Ge(001)-(2×1):H surface, apart from the reacting sites, reaction CH3* + H* → CH4(g) (recombinative desorption) at facing atoms of two dimer rows (Ge-CH3 and Ge-H), 2.56 nm² cell; transition-state theory on RPBE//r2SCAN+rVV10 (remark: r2SCAN+rVV10 missed its lab check on barriers); log10 of the rate constant in s⁻¹ at 300 °C -5.4; log10 of the rate constant in s⁻¹ at 400 °C -2.7; log10 of the rate constant in s⁻¹ at 500 °C -0.6
(101) surface of α-cristobalite SiO₂ with a single-silanol density of 4.9 nm⁻², etch step (*O)3Si(SH) + HF(g) + H2O(g) → (*O)3SiF + H2O(g) + H2S(g) (HF replacing SH, with H2O as the proton's relay), 1.63 nm² cell; transition-state theory on rev-vdW-DF2//r2SCAN+rVV10 (remark: r2SCAN+rVV10 missed its lab check on barriers); log10 of the rate constant in s⁻¹ for reaction from the adsorbed state at 25 °C -8.3; log10 of the rate constant in s⁻¹ for reaction from the adsorbed state at 250 °C 0.3; log10 of the rate constant in s⁻¹ for reaction from the adsorbed state at 600 °C 4.8
otherwise clean (101̄0)-oriented InN surface, reaction In(CH3)2* → InCH3* + CH3* (decomposition of an adsorbed fragment; the group's CH3 moves to a surface In atom that is three or more bonds from its site, and its In atom bonds to a surface N atom that is two bonds from its site) at two bonded surface atoms (In-H and N-In(CH3)2), 1.61 nm² cell; transition-state theory on RPBE//r2SCAN+rVV10 (remark: r2SCAN+rVV10 missed its lab check on barriers; the surface rearranged as it relaxed); base-10 logarithm of the rate constant (s⁻¹) at 400 °C, with the start of the path as the reference state 10.5; base-10 logarithm of the rate constant (s⁻¹) at 550 °C, with the start of the path as the reference state 10.8; base-10 logarithm of the rate constant (s⁻¹) at 700 °C, with the start of the path as the reference state 11.0
GaN(10-10), with one NH2 on each top Ga and one H on each top N, reaction N-H* + AlMe3 → N-AlMe2* + CH4 (first ligand exchange), 0.99 nm² cell; transition-state theory on r2SCAN+rVV10 (remark: this method missed its lab check on barriers); log10 of the rate constant (s⁻¹) for reaction from the adsorbed state at 100 °C -1.4; log10 of the rate constant (s⁻¹) for reaction from the adsorbed state at 200 °C 1.5; log10 of the rate constant (s⁻¹) for reaction from the adsorbed state at 300 °C 3.5; log10 of the rate constant (s⁻¹) for reaction from the adsorbed state at 400 °C 4.8
H/Si(100)-(2×1) with one H at each end of every dimer, reaction Si-H* + ZrI4 → Si-ZrI3* + HI (ligand exchange on a hydrogen-ended surface), 1.18 nm² cell; transition-state theory on HSE06-D3(BJ)//r2SCAN+rVV10 (remark: not checked against measurements); log10 of the rate constant (s⁻¹) for reaction from the adsorbed state at 300 °C 0.1; log10 of the rate constant (s⁻¹) for reaction from the adsorbed state at 400 °C 2.0
Si₀.₅Ge₀.₅(100)-(2×1) with one Cl per dimer atom, etch step (*Ge)GeCl3 + *Ge-Cl → *Ge + *Ge + GeCl4(g) (GeCl4 leaving, with a neighbour's Cl; once the site has reacted with 2 Cl2), at a site where one Ge atom starts bonded to Cl at 2.17, Cl at 2.17, Cl at 2.18, Ge at 2.57 Å, 1.22 nm² cell; transition-state theory on rev-vdW-DF2//r2SCAN+rVV10 (remark: r2SCAN+rVV10 missed its lab check on barriers; a lower path may exist; includes the strain of a crowded layer; one random arrangement of the alloy); log10 of the first-order rate constant in s⁻¹ for barrier crossing from an intermediate at 25 °C 0.4; log10 of the first-order rate constant in s⁻¹ for barrier crossing from an intermediate at 250 °C 5.7; log10 of the first-order rate constant in s⁻¹ for barrier crossing from an intermediate at 600 °C 8.5
otherwise clean (101̄0)-oriented AlN surface, reaction H2O(g) + H* → OH* + H2(g) (exchange with a surface group; the molecule's H atom bonds to the surface group's H atom, and the rest of the molecule stays on the surface) at a surface Al atom, 1.23 nm² cell; transition-state theory on ωB97M-V//r2SCAN+rVV10 (remark: not checked against measurements); log10 of the rate constant in s⁻¹ from the adsorbed state at 1100 °C 11.6; log10 of the rate constant in s⁻¹ from the adsorbed state at 1350 °C 11.9; log10 of the rate constant in s⁻¹ from the adsorbed state at 1600 °C 12.1
clean GaAs(111)B-2×2, reaction PH2C(CH3)3(g) → PHC(CH3)3* + H* (dissociative adsorption) at two atoms of one trimer (bare As and bare As), 1.66 nm² cell; transition-state theory on HSE06-D3(BJ)//r2SCAN+rVV10 (remark: r2SCAN+rVV10 missed its lab check on barriers); log10 of the rate constant in s⁻¹ from the adsorbed state at 400 °C -4.6; log10 of the rate constant in s⁻¹ from the adsorbed state at 550 °C -1.3; log10 of the rate constant in s⁻¹ from the adsorbed state at 700 °C 0.9